First-principles data

crystal & space group & system & method & remark & result \\
\hline
bromellite (beryllium monoxide) & - & Ag interstitial defect & DD-RSH-CAM & the guest may have taken a host atom's site & distance from the Ag atom to its nearest neighbour, O (charge 0) 2.02 Å; distance from the Ag atom to its nearest neighbour, O (charge -1) 2.02 Å \\
red copper oxide & #224 & Ag interstitial defect & hybrid DFT (HSE06) & - & distance from the Ag atom to its nearest neighbour, O (charge +1) 2.34 Å; distance from the Ag atom to its nearest neighbour, Cu (charge 0) 2.43 Å \\